Relaxed structures from a DFT study of the reaction CH3(g) + H* → CH4(g) (abstraction by a radical) at a surface Si atom on H-covered Si(001)-2×1

They can include metastable forms, forms that only their symmetry keeps from distorting, and reference structures, such as a clean host or a free molecule. Many lattices were held, and may come from another functional. Learned potentials proposed many of the starting structures, and made any amorphous part.

A slab (1 C, 51 H and 112 Si atoms, net moment 1 μB), relaxed in r2SCAN+rVV10 with the first 64 atoms held:
164
Lattice="15.3748 0 0 0 15.3748 0 0 0 25" pbc="T T F"
H 1.922 0.789 6
H 5.766 0.789 6
H 9.609 0.789 6
H 13.453 0.789 6
H 1.922 3.055 6
H 5.766 3.055 6
H 9.609 3.055 6
H 13.453 3.055 6
H 1.922 4.633 6
H 5.766 4.633 6
H 9.609 4.633 6
H 13.453 4.633 6
H 1.922 6.899 6
H 5.766 6.899 6
H 9.609 6.899 6
H 13.453 6.899 6
H 1.922 8.476 6
H 5.766 8.476 6
H 9.609 8.476 6
H 13.453 8.476 6
H 1.922 10.742 6
H 5.766 10.742 6
H 9.609 10.742 6
H 13.453 10.742 6
H 1.922 12.32 6
H 5.766 12.32 6
H 9.609 12.32 6
H 13.453 12.32 6
H 1.922 14.586 6
H 5.766 14.586 6
H 9.609 14.586 6
H 13.453 14.586 6
Si 1.922 1.922 6.968
Si 5.766 1.922 6.968
Si 9.609 1.922 6.968
Si 13.453 1.922 6.968
Si 1.922 5.766 6.968
Si 5.766 5.766 6.968
Si 9.609 5.766 6.968
Si 13.453 5.766 6.968
Si 1.922 9.609 6.968
Si 5.766 9.609 6.968
Si 9.609 9.609 6.968
Si 13.453 9.609 6.968
Si 1.922 13.453 6.968
Si 5.766 13.453 6.968
Si 9.609 13.453 6.968
Si 13.453 13.453 6.968
Si 0 1.922 8.327
Si 3.844 1.922 8.327
Si 7.687 1.922 8.327
Si 11.531 1.922 8.327
Si 0 5.766 8.327
Si 3.844 5.766 8.327
Si 7.687 5.766 8.327
Si 11.531 5.766 8.327
Si 0 9.609 8.327
Si 3.844 9.609 8.327
Si 7.687 9.609 8.327
Si 11.531 9.609 8.327
Si 0 13.453 8.327
Si 3.844 13.453 8.327
Si 7.687 13.453 8.327
Si 11.531 13.453 8.327
Si 3.876 0 9.682
Si 7.654 0 9.682
Si 11.563 0 9.682
Si 15.341 0 9.682
Si 3.876 3.844 9.682
Si 7.654 3.844 9.682
Si 11.563 3.844 9.682
Si 15.341 3.844 9.682
Si 3.876 7.687 9.682
Si 7.654 7.687 9.682
Si 11.563 7.687 9.682
Si 15.341 7.687 9.682
Si 3.876 11.531 9.682
Si 7.654 11.531 9.682
Si 11.563 11.531 9.682
Si 15.341 11.531 9.682
Si 1.921 0 10.954
Si 9.608 0 10.954
Si 1.921 3.844 10.954
Si 9.608 3.844 10.954
Si 1.921 7.687 10.954
Si 9.608 7.687 10.954
Si 1.921 11.531 10.954
Si 9.609 11.532 10.953
Si 5.765 0 11.122
Si 13.452 0 11.122
Si 5.764 3.844 11.122
Si 13.452 3.844 11.122
Si 5.764 7.687 11.122
Si 13.452 7.687 11.122
Si 5.764 11.531 11.121
Si 13.452 11.531 11.122
Si 1.919 1.922 12.268
Si 9.606 1.922 12.268
Si 1.919 5.765 12.268
Si 9.606 5.765 12.268
Si 1.919 9.609 12.268
Si 9.607 9.61 12.267
Si 1.919 13.453 12.268
Si 9.606 13.453 12.268
Si 5.763 1.922 12.523
Si 13.45 1.922 12.523
Si 5.762 5.765 12.522
Si 13.449 5.766 12.523
Si 5.762 9.61 12.522
Si 13.45 9.609 12.523
Si 5.763 13.453 12.523
Si 13.45 13.453 12.523
Si 0.106 1.922 13.761
Si 3.731 1.922 13.761
Si 7.793 1.922 13.761
Si 11.418 1.922 13.762
Si 0.106 5.765 13.761
Si 3.731 5.765 13.761
Si 7.793 5.766 13.761
Si 11.417 5.766 13.761
Si 0.106 9.609 13.761
Si 3.731 9.609 13.761
Si 7.794 9.611 13.758
Si 11.418 9.609 13.761
Si 0.106 13.453 13.761
Si 3.731 13.453 13.761
Si 7.793 13.453 13.761
Si 11.418 13.453 13.761
Si 0.714 0 14.978
Si 3.122 0 14.978
Si 8.402 0 14.978
Si 10.809 0 14.979
Si 0.714 3.844 14.978
Si 3.122 3.844 14.979
Si 8.401 3.845 14.978
Si 10.809 3.844 14.98
Si 0.715 7.687 14.978
Si 3.122 7.687 14.979
Si 8.399 7.689 14.976
Si 10.806 7.687 14.978
Si 0.714 11.531 14.978
Si 3.122 11.531 14.979
Si 8.401 11.531 14.978
Si 10.809 11.531 14.979
H 0.181 0 16.372
H 3.656 0 16.372
H 7.869 0 16.373
H 11.343 0 16.373
H 0.182 3.843 16.373
H 3.656 3.844 16.373
H 7.867 3.841 16.373
H 11.342 3.845 16.374
H 0.182 7.687 16.373
H 3.657 7.687 16.373
H 7.864 7.688 16.371
H 11.34 7.688 16.373
H 0.182 11.531 16.373
H 3.656 11.531 16.373
H 7.868 11.529 16.372
H 11.342 11.531 16.373
H 7.548 5.744 18.746
C 7.96 6.717 18.967
H 9.031 6.858 18.99
H 7.302 7.546 19.184

A slab (1 C, 51 H and 112 Si atoms, net moment 1 μB), relaxed in r2SCAN+rVV10 with the first 64 atoms held:
164
Lattice="15.3748 0 0 0 15.3748 0 0 0 25" pbc="T T F"
H 1.922 0.789 6
H 5.766 0.789 6
H 9.609 0.789 6
H 13.453 0.789 6
H 1.922 3.055 6
H 5.766 3.055 6
H 9.609 3.055 6
H 13.453 3.055 6
H 1.922 4.633 6
H 5.766 4.633 6
H 9.609 4.633 6
H 13.453 4.633 6
H 1.922 6.899 6
H 5.766 6.899 6
H 9.609 6.899 6
H 13.453 6.899 6
H 1.922 8.476 6
H 5.766 8.476 6
H 9.609 8.476 6
H 13.453 8.476 6
H 1.922 10.742 6
H 5.766 10.742 6
H 9.609 10.742 6
H 13.453 10.742 6
H 1.922 12.32 6
H 5.766 12.32 6
H 9.609 12.32 6
H 13.453 12.32 6
H 1.922 14.586 6
H 5.766 14.586 6
H 9.609 14.586 6
H 13.453 14.586 6
Si 1.922 1.922 6.968
Si 5.766 1.922 6.968
Si 9.609 1.922 6.968
Si 13.453 1.922 6.968
Si 1.922 5.766 6.968
Si 5.766 5.766 6.968
Si 9.609 5.766 6.968
Si 13.453 5.766 6.968
Si 1.922 9.609 6.968
Si 5.766 9.609 6.968
Si 9.609 9.609 6.968
Si 13.453 9.609 6.968
Si 1.922 13.453 6.968
Si 5.766 13.453 6.968
Si 9.609 13.453 6.968
Si 13.453 13.453 6.968
Si 0 1.922 8.327
Si 3.844 1.922 8.327
Si 7.687 1.922 8.327
Si 11.531 1.922 8.327
Si 0 5.766 8.327
Si 3.844 5.766 8.327
Si 7.687 5.766 8.327
Si 11.531 5.766 8.327
Si 0 9.609 8.327
Si 3.844 9.609 8.327
Si 7.687 9.609 8.327
Si 11.531 9.609 8.327
Si 0 13.453 8.327
Si 3.844 13.453 8.327
Si 7.687 13.453 8.327
Si 11.531 13.453 8.327
Si 3.876 0 9.682
Si 7.654 0 9.682
Si 11.563 -0.001 9.681
Si 15.341 0 9.682
Si 3.876 3.844 9.683
Si 7.653 3.844 9.683
Si 11.563 3.844 9.682
Si 15.342 3.844 9.682
Si 3.876 7.687 9.683
Si 7.653 7.687 9.683
Si 11.563 7.687 9.682
Si 15.342 7.687 9.683
Si 3.876 11.531 9.682
Si 7.654 11.531 9.682
Si 11.563 11.531 9.681
Si 15.341 11.531 9.682
Si 1.921 -0.001 10.953
Si 9.609 -0.001 10.953
Si 1.922 3.844 10.955
Si 9.608 3.845 10.954
Si 1.922 7.686 10.955
Si 9.608 7.687 10.954
Si 1.921 11.531 10.953
Si 9.609 11.532 10.953
Si 5.764 0 11.122
Si 13.451 -0.001 11.121
Si 5.764 3.845 11.124
Si 13.451 3.843 11.121
Si 5.764 7.685 11.125
Si 13.452 7.688 11.121
Si 5.764 11.531 11.122
Si 13.452 11.532 11.121
Si 1.92 1.921 12.266
Si 9.609 1.921 12.265
Si 1.923 5.765 12.272
Si 9.605 5.766 12.27
Si 1.919 9.61 12.267
Si 9.609 9.61 12.266
Si 1.919 13.452 12.268
Si 9.607 13.453 12.268
Si 5.764 1.922 12.523
Si 13.45 1.921 12.521
Si 5.764 5.765 12.53
Si 13.45 5.765 12.521
Si 5.764 9.609 12.523
Si 13.45 9.611 12.521
Si 5.763 13.453 12.523
Si 13.45 13.453 12.523
Si 0.106 1.92 13.757
Si 3.731 1.921 13.76
Si 7.797 1.921 13.757
Si 11.42 1.921 13.76
Si 0.105 5.765 13.759
Si 3.733 5.766 13.77
Si 7.795 5.766 13.769
Si 11.42 5.766 13.759
Si 0.106 9.611 13.758
Si 3.731 9.61 13.759
Si 7.797 9.608 13.758
Si 11.42 9.611 13.758
Si 0.106 13.453 13.761
Si 3.731 13.453 13.761
Si 7.795 13.453 13.76
Si 11.419 13.452 13.761
Si 0.714 0 14.978
Si 3.122 0 14.979
Si 8.402 0 14.977
Si 10.81 0 14.978
Si 0.709 3.842 14.975
Si 3.114 3.839 14.977
Si 8.406 3.84 14.978
Si 10.813 3.843 14.976
Si 0.711 7.688 14.975
Si 3.117 7.691 14.979
Si 8.408 7.69 14.98
Si 10.814 7.689 14.975
Si 0.714 11.531 14.978
Si 3.122 11.531 14.978
Si 8.402 11.53 14.977
Si 10.81 11.53 14.979
H 0.18 0.001 16.372
H 3.655 0.001 16.373
H 7.868 0.002 16.371
H 11.344 0.001 16.372
H 0.175 3.84 16.369
H 3.634 3.825 16.376
H 7.878 3.826 16.373
H 11.348 3.843 16.37
H 0.178 7.688 16.369
H 3.634 7.702 16.377
H 7.879 7.698 16.374
H 11.351 7.69 16.368
H 0.181 11.53 16.372
H 3.656 11.53 16.372
H 7.868 11.529 16.371
H 11.344 11.53 16.373
H 5.431 5.22 17.119
C 5.954 5.945 17.726
H 5.518 6.919 17.899
H 6.903 5.69 18.175

A slab (1 C, 51 H and 112 Si atoms, net moment 1 μB), relaxed in r2SCAN+rVV10 with the first 64 atoms held:
164
Lattice="15.3748 0 0 0 15.3748 0 0 0 25" pbc="T T F"
H 1.922 0.789 6
H 5.766 0.789 6
H 9.609 0.789 6
H 13.453 0.789 6
H 1.922 3.055 6
H 5.766 3.055 6
H 9.609 3.055 6
H 13.453 3.055 6
H 1.922 4.633 6
H 5.766 4.633 6
H 9.609 4.633 6
H 13.453 4.633 6
H 1.922 6.899 6
H 5.766 6.899 6
H 9.609 6.899 6
H 13.453 6.899 6
H 1.922 8.476 6
H 5.766 8.476 6
H 9.609 8.476 6
H 13.453 8.476 6
H 1.922 10.742 6
H 5.766 10.742 6
H 9.609 10.742 6
H 13.453 10.742 6
H 1.922 12.32 6
H 5.766 12.32 6
H 9.609 12.32 6
H 13.453 12.32 6
H 1.922 14.586 6
H 5.766 14.586 6
H 9.609 14.586 6
H 13.453 14.586 6
Si 1.922 1.922 6.968
Si 5.766 1.922 6.968
Si 9.609 1.922 6.968
Si 13.453 1.922 6.968
Si 1.922 5.766 6.968
Si 5.766 5.766 6.968
Si 9.609 5.766 6.968
Si 13.453 5.766 6.968
Si 1.922 9.609 6.968
Si 5.766 9.609 6.968
Si 9.609 9.609 6.968
Si 13.453 9.609 6.968
Si 1.922 13.453 6.968
Si 5.766 13.453 6.968
Si 9.609 13.453 6.968
Si 13.453 13.453 6.968
Si 0 1.922 8.327
Si 3.844 1.922 8.327
Si 7.687 1.922 8.327
Si 11.531 1.922 8.327
Si 0 5.766 8.327
Si 3.844 5.766 8.327
Si 7.687 5.766 8.327
Si 11.531 5.766 8.327
Si 0 9.609 8.327
Si 3.844 9.609 8.327
Si 7.687 9.609 8.327
Si 11.531 9.609 8.327
Si 0 13.453 8.327
Si 3.844 13.453 8.327
Si 7.687 13.453 8.327
Si 11.531 13.453 8.327
Si 3.876 0 9.682
Si 7.654 0 9.682
Si 11.564 0 9.681
Si 15.342 0 9.682
Si 3.876 3.844 9.682
Si 7.654 3.844 9.683
Si 11.564 3.844 9.681
Si 15.343 3.843 9.681
Si 3.876 7.687 9.682
Si 7.654 7.687 9.683
Si 11.561 7.687 9.683
Si 15.342 7.687 9.682
Si 3.875 11.531 9.682
Si 7.654 11.531 9.683
Si 11.563 11.531 9.681
Si 15.341 11.532 9.681
Si 1.921 0 10.954
Si 1.922 3.844 10.955
Si 9.609 3.842 10.954
Si 1.921 7.687 10.955
Si 9.606 7.686 10.958
Si 1.92 11.532 10.953
Si 9.609 11.532 10.954
Si 9.61 15.373 10.951
Si 5.764 0 11.122
Si 13.453 -0.001 11.121
Si 5.764 3.843 11.123
Si 13.453 3.842 11.119
Si 5.764 7.686 11.123
Si 13.451 7.687 11.121
Si 5.764 11.532 11.122
Si 13.453 11.533 11.119
Si 1.921 1.922 12.268
Si 9.611 1.918 12.264
Si 1.922 5.765 12.27
Si 9.61 5.765 12.273
Si 1.917 9.611 12.266
Si 9.61 9.607 12.272
Si 1.919 13.453 12.268
Si 9.608 13.453 12.267
Si 5.763 1.921 12.523
Si 13.452 1.921 12.521
Si 5.759 5.765 12.526
Si 13.453 5.762 12.518
Si 5.757 9.609 12.521
Si 13.452 9.613 12.518
Si 5.763 13.453 12.523
Si 13.451 13.453 12.522
Si 0.108 1.922 13.759
Si 3.731 1.922 13.762
Si 7.798 1.918 13.754
Si 11.421 1.919 13.758
Si 0.106 5.764 13.758
Si 3.73 5.766 13.769
Si 7.788 5.756 13.764
Si 11.427 5.76 13.761
Si 0.104 9.612 13.758
Si 3.727 9.611 13.761
Si 7.785 9.617 13.759
Si 11.426 9.614 13.76
Si 0.106 13.454 13.761
Si 3.731 13.453 13.762
Si 7.795 13.455 13.758
Si 11.42 13.454 13.76
Si 8.433 7.689 14.918
Si 0.714 0.001 14.978
Si 3.122 0 14.979
Si 8.404 0 14.977
Si 10.811 0 14.978
Si 0.712 3.843 14.978
Si 3.12 3.841 14.982
Si 8.407 3.834 14.977
Si 10.813 3.84 14.977
Si 0.707 7.689 14.973
Si 3.112 7.692 14.978
Si 10.827 7.687 14.972
Si 0.713 11.532 14.978
Si 3.121 11.532 14.979
Si 8.404 11.536 14.977
Si 10.811 11.533 14.978
H 0.18 0.001 16.372
H 3.655 0 16.374
H 7.869 0.002 16.37
H 11.345 0.001 16.372
H 0.177 3.843 16.371
H 3.648 3.834 16.377
H 7.878 3.817 16.371
H 11.345 3.838 16.372
H 5.815 5.983 16.436
H 0.174 7.688 16.367
H 3.625 7.704 16.378
H 11.353 7.689 16.369
H 0.179 11.531 16.372
H 3.654 11.531 16.373
H 7.87 11.535 16.371
H 11.343 11.534 16.373
C 5.954 6.085 17.514
H 6.977 5.813 17.773
H 5.765 7.118 17.805
H 5.257 5.424 18.03
